Compound  Space group  System  Functional  Remark  Relative energy taking the C2/m atomic ordering with 67% unlike-species pairs as zero [meV/atom]
Ti$_6$AlGa$_2$N$_3$  C2/m, No. 12  ordered, space group C2/m, 33% unlike pairs  PET-OMat-S (machine-learned potential)  -  -0.607
HfZn$_3$AlGa$_2$  C2/c, No. 15  -  r²SCAN+SOC  doubtful: it includes the strain energy of another functional's geometry  1.317
CsAgAu$_2$Se$_2$  C2/m, No. 12  ordered, space group C2/m, 33% unlike pairs  HSE06  -  9.379